Computed values

## bare cubic TaN(100), distorted, reaction Hf(OiPr)4 → Hf(OiPr)3* + OiPr* (Hf(OiPr)4 = tetraisopropoxohafnium), 1.54 nm² cell
r²SCAN+rVV10 results
remark: a structure isn't fully relaxed; the ideal slab's distortion is peculiar to this cell
d<sub>TS</sub>(Hf–O) of the bond cleaved in the reaction: 3.32 Å
lower limit of the transition-state imaginary frequency: 61 cm^-1

## TiN (100), bare, reaction [C2H5S2]* + Ru(EtCp)2 → EtCp* + [C2H5S2]Ru(EtCp)* (Ru(EtCp)2 = bis(ethylcyclopentadienyl)ruthenium) at a full inhibitor layer of 1,2-ethanedithiol (bound by ethanedithiol → C2H5S2* + ½ H2; 3.4 per nm²), less one molecule per cell,, 1.78 nm² surface unit cell
r²SCAN+rVV10 results
remark: an unconfirmed saddle; other bonds change too; the reference layer relaxed to a lower form
transition-state Bader charge of the reacting Ti atom: 1.85 e
transition-state Bader charge of the reacting S atom: -0.53 e
transition-state Bader charge of the reacting Ru atom: 0.67 e

## bare Ru(0001), reaction Hf(NMe2)4 → C8H23HfN4* + H* (by C-H scission; Hf(NMe2)4 = tetrakis(dimethylamido)hafnium) at a full inhibitor layer of butyltrihydroxysilane (bound by Si(nBu)(OH)3 → SiC4H11O3* + ½ H2; 5.1 per nm²), less one molecule per cell,, 1.57 nm² cell, gas at 10 Pa
transition-state theory on optB88-vdW//r²SCAN+rVV10 results
remark: not checked against measurements; from a constrained structure, not a true saddle; the final products' energy is unknown; the reference layer relaxed to a lower form; with estimated vibrations
lg(r<sub>net</sub> / s⁻¹) per site, competing pathways excluded, T = 150 °C: -28.0
lg(r<sub>net</sub> / s⁻¹) per site, competing pathways excluded, T = 250 °C: -23.9
lg(r<sub>net</sub> / s⁻¹) per site, competing pathways excluded, T = 350 °C: -21.1

## Si(100)-(2×1), with one H on each dimer atom, carrying the product of Ru(chd)(CO)3 → Ru(chd)(CO)2* + CO, reaction RuH(chd)(CO)2* + H2 → RuH(chd)(CO)(H2)* + CO, 1.18 nm² cell
rev-vdW-DF2//r²SCAN+rVV10 results
remark: not checked against measurements; other bonds change too
reaction energy to the adsorbed products, relative to the separated reactants: 1.33 eV
reaction energy including product desorption, relative to the separated reactants: 1.48 eV
by-product desorption energy: 0.14 eV

## dried amorphous SiO<sub>2</sub> with 1.4 × 10¹⁴ free OH/cm² and strained, exposed surface Si, reaction O-H* + Hf(MeCp)2Me(OMe) → O-Hf(MeCp)2Me* + MeOH (Hf(MeCp)2Me(OMe) = methoxo(methyl)bis(methylcyclopentadienyl)hafnium), 1.45 nm² surface unit cell
r²SCAN+rVV10 results
remark: not checked against measurements; one patch of a glass that a learned potential made; the gaseous product is hardly bound there; the slab has a lower form
reaction energy to the adsorbed products, relative to the separated reactants: -0.97 eV

## amorphous HfO<sub>2</sub> with 6.7×10¹⁴ OH/cm², reaction O-H* + HfCpCl3 → O-Hf(C5H5)Cl2* + HCl (HfCpCl3 = trichloro(cyclopentadienyl)hafnium) at a full inhibitor layer of bis(dimethylamino)dimethylsilane (bound by SiMe2(NMe2)2 + H* → SiC4H12N* + C2H7N; 1.7 per nm²), 1.19 nm² surface unit cell
ωB97M-V//r²SCAN+rVV10 results
remark: not checked against measurements; from a constrained structure, not a true saddle; one patch of a glass that a learned potential made; the top may be a constrained point on the way into the layer
ΔE‡ relative to the separated reactants: -0.59 eV
ΔE<sub>TS</sub>, inhibited minus uninhibited surface, each at its best site: 0.58 eV

## bare Ru(0001) versus 4H-SiC(0001), with one H on each top Si atom, initial uptake of (1-ethyl-1,4-cyclohexadiene)(ethylbenzene)ruthenium with no inhibitor, P<sub>prec</sub> = 10 Pa
transition-state theory on r²SCAN+rVV10 (no better than guessing on published processes) results
remark: this method missed its lab check on sticking probabilities; first steps on ideal surfaces, not a film's selectivity; this approach missed its lab check on selectivity; uptake on H-terminated SiC may be too low; uptake on Ru(0001) may be too high
log10 uptake-rate selectivity of Ru(0001) over H-terminated SiC at 150 °C: 17.6
log10 uptake-rate selectivity of Ru(0001) over H-terminated SiC at 250 °C: 15.0
log10 uptake-rate selectivity of Ru(0001) over H-terminated SiC at 350 °C: 13.3

## bare Mo(110) slab, tricarbonyl(cycloheptatriene)molybdenum adsorbed on a full inhibitor layer of acetic acid (bound by AcOH → C2H3O* + O* + ½ H2; 3.9 per nm²), less one molecule per cell,, 1.54 nm² surface unit cell
transition-state theory on rev-vdW-DF2//r²SCAN+rVV10 results
remark: not checked against measurements; with estimated vibrations
Arrhenius activation energy of molecular desorption at 250 °C: 1.59 eV
log10 of the rate coefficient for molecular desorption in s⁻¹ at 150 °C: 2.4
log10 of the rate coefficient for molecular desorption in s⁻¹ at 250 °C: 6.0
log10 of the rate coefficient for molecular desorption in s⁻¹ at 350 °C: 8.5

## amorphous Ta<sub>2</sub>O<sub>5</sub> with 4.7×10¹⁴ OH/cm², reaction O-H* + Ru(EtCp)(dmpd) → O-Ru(EtCp)* + Hdmpd (Ru(EtCp)(dmpd) = (2,4-dimethylpentadienyl)(ethylcyclopentadienyl)ruthenium), surface cell area 1.27 nm², p = 10 Pa
transition-state theory on ωB97M-V//r²SCAN+rVV10 results
remark: not checked against measurements; one patch of a glass that a learned potential made; the slab has a lower form
log10 of the desorption rate constant of the gaseous product in s⁻¹ at 250 °C: 3.1

## bare Cu(111) slab, reaction HfCl4 → HfCl3* + Cl* at a full inhibitor layer of benzoic acid (bound by PhCOOH → C7H5O2* + ½ H2; 5.4 per nm²), less one molecule per cell,, 1.48 nm² surface unit cell
optB88-vdW//r²SCAN+rVV10 results
remark: not checked against measurements; the inhibitors move aside, over an unknown barrier
reaction energy to the adsorbed products, relative to the separated reactants: 0.01 eV

## hydroxylated monoclinic ZrO2(-111), with 4.5 bridging OH per nm², carrying the product of O-H* + Ru(EtCp)(NC4H4) → O-Ru(EtCp)* + pyrrole, H2 adsorbed, surface cell area 1.33 nm², p = 10 Pa
transition-state theory on r²SCAN+rVV10 results
remark: not checked against measurements; the precursor's own reaction is doubtful
log10 θ<sub>eq</sub> of the intact molecule at 250 °C, neglecting reactions: -7.9

## amorphous Si3N4 with 4.3 NH2 and 4.3 NH per nm², carrying the product of CoCp(CO)2 → Co(C5H5)(CO)* + CO, reaction Co(C5H5)(CO)* + H2 → CoH(C5H5)(CO)* + H* (with that H on an atom that held the fragment), surface cell area 1.16 nm², p = 10 Pa
transition-state theory on rev-vdW-DF2//r²SCAN+rVV10 results
remark: not checked against measurements; a spin crossing wasn't calculated; from a constrained structure, not a true saddle; its edge-sharing tetrahedra may be unusually reactive; its electronic state is in doubt; one patch of a glass that a learned potential made; other bonds change too; the path runs on past a lower product; the precursor's own reaction is doubtful; the product can fall back, so it assumes a further step that takes 1 s; the slab has a lower form; with estimated vibrations
lg(r<sub>net</sub> / s⁻¹) per site, competing pathways excluded, T = 150 °C: -12.4
lg(r<sub>net</sub> / s⁻¹) per site, competing pathways excluded, T = 250 °C: -12.0
lg(r<sub>net</sub> / s⁻¹) per site, competing pathways excluded, T = 350 °C: -11.8
lg(r<sub>net</sub> / s⁻¹) per site, competing pathways excluded, T = 450 °C: -11.6

## bare NiSi(010), in the setting Pnma, whose b is the shortest axis, reaction Ru(tmm)(CO)3 → Ru(tmm)(CO)2* + CO* (Ru(tmm)(CO)3 = tricarbonyl(trimethylenemethane)ruthenium) at a full inhibitor layer of aniline (bound by aniline → C6H6N* + H*; 2.7 per nm²), less one molecule per cell,, 1.13 nm² cell, gas at 10 Pa
transition-state theory on r²SCAN+rVV10 results
remark: not checked against measurements; from a constrained structure, not a true saddle; the product can fall back, so it assumes a further step that takes 1 s; the slab has a lower form; the top may be a constrained point on the way into the layer; with estimated vibrations
lg(r<sub>net</sub> / s⁻¹) per site, competing pathways excluded, T = 150 °C: -2.1
lg(r<sub>net</sub> / s⁻¹) per site, competing pathways excluded, T = 250 °C: -2.1

## bare Cu(111) as against amorphous SiO<sub>2</sub> with 4.1 × 10¹⁴ OH/cm², initial uptake of tris(tert-butoxy)(hydroxy)silane with no inhibitor, P<sub>prec</sub> = 10 Pa
transition-state theory on rev-vdW-DF2//r²SCAN+rVV10 (no better than guessing on published processes) results
remark: this method missed its lab check on sticking probabilities; first steps on ideal surfaces, not a film's selectivity; one patch of a glass that a learned potential made; the limits are for a further step that takes 1 s or no time; the slab has a lower form; this approach missed its lab check on selectivity
lower bound on log10(r<sub>uptake</sub> on Cu(111) / r<sub>uptake</sub> on SiO<sub>2</sub>) at 150 °C: -4.5
lower bound on log10(r<sub>uptake</sub> on Cu(111) / r<sub>uptake</sub> on SiO<sub>2</sub>) at 250 °C: 0.8
lower bound on log10(r<sub>uptake</sub> on Cu(111) / r<sub>uptake</sub> on SiO<sub>2</sub>) at 350 °C: 0.9
upper limit of log10(R_Cu(111)/R_SiO<sub>2</sub>) for uptake at 150 °C: 1.0
upper limit of log10(R_Cu(111)/R_SiO<sub>2</sub>) for uptake at 250 °C: 3.1
upper limit of log10(R_Cu(111)/R_SiO<sub>2</sub>) for uptake at 350 °C: 2.9

## bare W(110) slab, reaction Mo(CO)6 → Mo(CO)5* + CO* at a full inhibitor layer of trimethoxy(phenyl)silane (bound by SiPh(OMe)3 → SiC9H13O3* + ½ H2; 1.3 per nm²), less one molecule per cell,, 1.48 nm² surface unit cell
rev-vdW-DF2//r²SCAN+rVV10 results
remark: not checked against measurements
reaction energy to the adsorbed products, relative to the separated reactants: -4.90 eV

## bare Co(0001), H2O adsorbed on a full inhibitor layer of (dimethylamino)trimethylsilane (bound by SiMe3(NMe2) → SiC5H14N* + ½ H2; 2.0 per nm²), 1.47 nm² cell
r²SCAN+rVV10 results
remark: this method missed its lab check on layers' densities and losses
molecular adsorption energy, E(surface + molecule) − E(surface) − E(molecule): -0.48 eV